At the optB88-vdW level, Al2Se3 (aluminum selenide) [Cmc21, No. 36] shows a hole eff. mass (directional harmonic avg.) of 0.609 m_e.
At the PBEsol+D3(BJ) level, MgSeTe4Zn4 [Cm, No. 8] shows a hole eff. mass (directional harmonic avg.) of 0.233 m_e.
At the PBEsol level, AgS2Y [C2/m, No. 12] shows a hole eff. mass (directional harmonic avg.) of 0.435 m_e, a Voigt–Reuss–Hill shear modulus of 22.67 GPa, an aggregate Young's modulus Y (VRH) of 60.17 GPa, a Hill-averaged Poisson ratio of 0.327 and a polycrystalline longitudinal sound velocity of 4.256 km/s.
At the HSE12 level, F6MgRa2 [I4/mmm, No. 139] (remark: doubtful) shows a hole eff. mass (directional harmonic avg.) of 3.046 m_e.
According to mTASK, YInSe3 [P3m1] has a hole eff. mass (directional harmonic avg.) of 0.807 m_e.
According to PBEsol, LiPo2Y [R-3m, No. 166] has a hole eff. mass (directional harmonic avg.) of 0.238 m_e, a Voigt–Reuss–Hill shear modulus of 19.78 GPa, an aggregate Young's modulus Y (VRH) of 49.57 GPa, a second-order elastic constant C11 of 66.11 GPa and a second-order elastic constant C12 of 19.26 GPa.
At the PBEsol level, LiRbTe [P4/nmm, No. 129] (remark: doubtful) shows a hole eff. mass (directional harmonic avg.) of 0.737 m_e.
At the BEEF-vdW level, Cu3FrNa2P2 [R-3m, No. 166] shows a hole eff. mass (directional harmonic avg.) of 0.372 m_e.
According to HSE06, ullmannite-type IrSSb has a hole eff. mass (directional harmonic avg.) of 0.405 m_e.
According to LDA, CaRb2Se4Zn2 [C2/m, No. 12] (remark: doubtful) has a hole eff. mass (directional harmonic avg.) of 0.686 m_e.
At the WC level, Al5P2As3 [Imm2] shows a hole eff. mass (directional harmonic avg.) of 0.397 m_e.
According to r2SCAN+D3(BJ), a sheet of ScSbS3 [P21/m] (1 layer) has a hole eff. mass (directional harmonic avg.) of 0.774 m_e.
According to r²SCAN, AsMgRb [P4/nmm, No. 129] has a hole eff. mass (directional harmonic avg.) of 0.656 m_e.
According to HISS, a 2D form of Ga6SSe5 [Cm, No. 8] (2-layer stack) (remark: doubtful) has a hole eff. mass (directional harmonic avg.) of 4.012 m_e.
At the LDA level, a 2D form of S3SeSn2 [Cm, No. 8] (1-layer-thick film) shows a hole eff. mass (directional harmonic avg.) of 0.440 m_e.
At the r2SCAN+D3(BJ) level, Al4S4TeSe [Cm] shows a hole eff. mass (directional harmonic avg.) of 0.396 m_e, a Voigt–Reuss–Hill shear modulus of 19.37 GPa, an aggregate Young's modulus Y (VRH) of 48.13 GPa, an excess enthalpy over a mechanical mixture of C2/m Al2S2Se and C2/m Al2S2Te of 4.693 meV per atom and a Hill-averaged Poisson ratio of 0.242.
According to PBEsol, SrPO3F (strontium monofluorophosphate) [P21/c, No. 14] has a hole eff. mass (directional harmonic avg.) of 6.369 m_e, a Voigt–Reuss–Hill shear modulus of 30.45 GPa, an aggregate Young's modulus Y (VRH) of 77.07 GPa, a Hill-averaged Poisson ratio of 0.266 and a polycrystalline longitudinal sound velocity of 5.021 km/s.
At the r²SCAN level, Ba2S4SeSi [Cm, No. 8] (remark: doubtful) shows a hole eff. mass (directional harmonic avg.) of 1.105 m_e.
At the HSE06 level, Rb2GeClI2Br [Immm] shows a hole eff. mass (directional harmonic avg.) of 0.234 m_e.
According to PBEsol, AsIn2Mg4N8P [Pm, No. 6] (remark: doubtful) has a hole eff. mass (directional harmonic avg.) of 1.614 m_e.
At the LAK level, Ge2S7SeSiSn [P1, No. 1] (remark: doubtful) shows a hole eff. mass (directional harmonic avg.) of 1.434 m_e.
According to HSE06, HgMg2SSe3Zn [Cm, No. 8] has a hole eff. mass (directional harmonic avg.) of 0.396 m_e and an excess enthalpy over a mechanical mixture of I-42m Mg2HgZnSe4 and I-42m Mg2HgZnS4 of 3.441 meV per atom.
According to r2SCAN+rVV10, BiGaO3 [P21/c, No. 14] (remark: doubtful) has a hole eff. mass (directional harmonic avg.) of 2.080 m_e.
At the LDA level, MgSe5Zn4 [I-4, No. 82] shows a hole eff. mass (directional harmonic avg.) of 0.233 m_e.